Computed values

When an N atom (bonded to 2 C and Sn, and to Hf of the surface; one of 2 alike) of intact adsorbed Sn(NMe2)4 on hydroxylated m-HfO2(-111) slab with 2.3 singly coordinated and 2.3 bridge-bonded OH groups per nm² of surface (adsorbate coverage of 0.76 per nm²) is calculated with PBEsol ΔSCF on r2SCAN+rVV10 geometries (remark: its lab check passed, but had no case like this; at best metastable, as a reacted form is lower), the binding energy Eb of the nitrogen 1s level with respect to the vacuum level of the surface without adsorbates (calibrated to one measured line) is 403.33 eV.